First-principles data

With PBEsol (partly with r2SCAN force constants) + T-matrix and Boltzmann transport, we obtain for Mg on In's site in ZnInGaO4 (R3m) (ordered model, charge -1, no free-carrier scattering, 1e20 defects/cm³) (remark: the same calculation in r2SCAN missed its lab check on dopants that give free carriers; the defect's scattering is probably a little low; the real, disordered material conducts heat much less well) a lattice thermal conductivity at 300 K (along c) of 15.9 W/(m K).
Calculations on the point defect Fe_{i} in cubic MgO (Fm-3m, cubic) (defect charge +3, spin moment 5 μB, phonon-electron scattering not included) with HSE06 (partly with r2SCAN force constants) + T-matrix and Boltzmann transport (remark: the same calculation in r2SCAN missed its lab check on dopants that give free carriers; the defect's scattering is probably a little low; leaves out scattering by the defect's spin or reorientation) yield a lattice thermal conductivity at 300 K (1e17 defects/cm³) of 54.8 W/(m K), a lattice thermal conductivity at 300 K (1e18 defects/cm³) of 54.0 W/(m K), a lattice thermal conductivity at 300 K (1e19 defects/cm³) of 48.4 W/(m K), a lattice thermal conductivity at 300 K (1e20 defects/cm³) of 29.5 W/(m K) and a lattice thermal conductivity at 300 K (1e21 defects/cm³) of 11.3 W/(m K).